Simulation summary

r2SCAN+SOC run on Cu5Sb (No. 12), (010) face, 3.7 Å film finished: WF = 4.27 eV